Formula & Space group & Method & Volume [Å³ per atom] \\
\hline
RbSrTiBr6 & Cc & r2SCAN+U+rVV10 & 31.4 \\